Computed values

MoGe2, (001) film, about 12 Å thick, with As for the outermost Ge
functional: DFT (LDA)
work function: 5.02 eV

RuO2 (P42/mnm), (001) surface, 4.7 Å film
functional: DFT-PBEsol
work function: 4.59 eV
experiment: RuO2 (tetragonal, P42/mnm): work function = 5.2 eV